r2SCAN meta-GGA run on geikielite (MgTiO3) (R-3), Mn substituting for Mg, 1 in 8 finished: substitutional energy = 2.07 eV
vdW-DF2 run on ZrTiSe4 (P2/m), Ta substituting for Zr, 1 in 4 finished: substitutional energy = 1.86 eV
r2SCAN+D3(BJ)+SOC run on trigonal ZrPt3TeSe7 (P3m1, trigonal), S replacing Se (site 7 of 7), 1 in 21 (remark: doubtful: it includes the strain energy of another functional's geometry) finished: substitutional energy = -0.06 eV
GW (G₀W₀@r2SCAN) run on orthorhombic Al3InP2As2 (Amm2, orthorhombic), neutral As vacancy (next to 4 Al), 32-atom cell finished: calculated HOMO-LUMO gap = 0.458 eV
DFT (PBEsol) run on andalusite (Al2SiO5), Fe replacing Al (5-fold site), 1 in 16 finished: calculated HOMO-LUMO gap = 0.908 eV
r2SCAN meta-GGA run on tetragonal ruthenia (P4_2/mnm, tetragonal), neutral Ru vacancy, 24-atom cell, O-rich (remark: doubtful: it includes the strain energy of another functional's geometry) finished: E_f = 0.14 eV
SevenNet-0 (machine-learned potential) run on FeNb2O6 (C2/m), (010) surface, 7.5 Å film finished: surface energy per unit area = 0.64 J/m^2
HSE06 hybrid DFT run on rhombohedral Ba3P2O8 (R-3m, rhombohedral), Sc replacing Ba (6-fold site), 8.33% Sc finished: cell spin magnetic moment = 1 μ_B
MACE-MPA-0 (machine-learned potential) run on cubic MnV3 (Fm-3m, cubic), (110) facet, 4.1 Å film finished: surface energy per unit area = 2.44 J/m^2
DFT (PBEsol) run on Ti5Co6Zn (Immm), (001) surface, 6.2 Å film finished: surface energy per unit area = 2.34 J/m^2
GAM run on orthorhombic Ga4Sr3 (Immm, orthorhombic) finished: calculated energy band gap = 0.00 eV
DFT (PBEsol) run on monoclinic Ge4Si3C3 (Cm, monoclinic), neutral Ge vacancy (next to 1 C), 30-atom cell (remark: doubtful) finished: cell spin magnetic moment = 0.221 μ_B, maximum atom-resolved spin moment = 0.034 μ_B
DFT-LDA run on orthorhombic Zn2BeTe3 (Imm2, orthorhombic), (100) facet, 10.4 Å film (remark: doubtful: it includes the strain energy of another functional's geometry) finished: surface energy per unit area = 0.45 J/m^2
DFT (PBEsol) run on tetragonal WTa2Si2 (P4/mbm, tetragonal), neutral Ta-on-W antisite defect, 30-atom cell finished: density of states within about 0.4 eV of the Fermi energy = 0.545 states/eV per atom
HSE06+D3(BJ) run on ScTaO4 (P2/m), neutral Sc vacancy, 24-atom cell finished: calculated maximum gap around the Fermi energy = 3.183 eV, calculated HOMO-LUMO gap = 0.000 eV, cell spin magnetic moment = 3 μ_B, maximum atom-resolved spin moment = 0.420 μ_B
PET-MAD-S 1.6 (machine-learned potential) run on KNaHg2Br6 (R-3) finished: VRH shear modulus G = 3.53 GPa, E_VRH = 9.53 GPa, elastic stiffness coefficient c11 = 22.72 GPa, elastic stiffness coefficient c12 = 13.03 GPa, elastic stiffness coefficient c13 = 4.65 GPa, elastic stiffness coefficient c33 = 12.74 GPa
HLE16 run on trigonal VMnKF6 (P312, trigonal), (11-20) facet, 10.9 Å film finished: net spin moment = 0.78 μB/atom
r2SCAN meta-GGA run on trigonal ordered GaP0.75Sb0.25 (P3m1, trigonal), neutral P vacancy (site 1 of 3), 32-atom cell finished: average nearest-neighbor outward relaxation at the defect site = -0.526 angstrom, maximum host-atom displacement = 2.283 angstrom
HSE06+D3(BJ) run on VSiTe (P4/nmm) finished: calculated energy band gap = 0.00 eV
HSE06 hybrid DFT run on monoclinic ZnAgRbSe2 (C2/m, monoclinic), Ni replacing Ag, 1 in 6 (remark: doubtful: it includes the strain energy of another functional's geometry) finished: substitutional energy = 0.01 eV
HSE06 hybrid DFT run on Ge5Te6 (C2/m), (110) surface, 5.8 Å film (remark: doubtful: the cells may differ in a second way, such as a distortion that only some of them made, so their differences needn't come from the stated change) finished: calculated energy band gap = 0.00 eV
WC run on tetragonal Al2AgTi (I-4m2, tetragonal), (100) facet, 3.9 Å film finished: density of states within about 0.2 eV of the Fermi energy = 1.409 states/eV per atom
HSE06 hybrid DFT run on BeCd3S4 (P-43m), Se substituting for S, 1 in 16 finished: calculated maximum gap around the Fermi energy = 2.604 eV, calculated HOMO-LUMO gap = 2.604 eV
r2SCAN+D3(BJ) run on orthorhombic distrontium stannate (Cmce, orthorhombic), (110) facet, 13.0 Å film finished: IP = 5.47 eV
DSH run on monoclinic Ga2In3Sc3N8 (Cm, monoclinic), neutral Ga vacancy (5-fold site), 48-atom cell (remark: doubtful: the moment doesn't fit the electron count, so bands are partly filled on this k-mesh) finished: calculated maximum gap around the Fermi energy = 1.829 eV, calculated HOMO-LUMO gap = 0.000 eV, cell spin magnetic moment = 2.5 μ_B, maximum atom-resolved spin moment = 0.457 μ_B
DFT (PBEsol) run on triclinic Pb6MgS7 (P-1, triclinic), P replacing S (site 4 of 4), 1 in 14 finished: substitutional energy = 2.00 eV
r2SCAN meta-GGA run on tetragonal WTaSi4 (P4/mmm, tetragonal), (110) facet, 11.4 Å film finished: surface energy per unit area = 2.41 J/m^2
r2SCAN meta-GGA run on trigonal ordered Cd0.75Zn0.25S (P3m1, trigonal), As replacing S (site 5 of 8), 1 in 24 finished: length of lattice vector a = 4.081 angstrom, unit-cell parameter c = 26.71 angstrom, ⟨d_NN⟩ (dopant site, 4-fold coordination) = 2.495 angstrom, lattice volume change on a per-atom basis = 0.720 %
DFT (PBEsol) run on cubic NbTaSr2O6 (Fm-3m, cubic) finished: index of refraction n for 193 nm light = 2.149
MACE-MPA-0+D3(BJ) (machine-learned potential) run on monoclinic PtSn2S2Se4 (Cm, monoclinic) finished: E_f = -0.43 eV per atom
r2SCAN+SOC run on trigonal Nb6CN2 (P-31m, trigonal), (10-10) facet, 13.8 Å film finished: density of states within about 0.2 eV of the Fermi energy = 0.570 states/eV per atom
r2SCAN meta-GGA run on tetragonal NiCoZr4 (I422, tetragonal) finished: density of states within about 0.4 eV of the Fermi energy = 1.133 states/eV per atom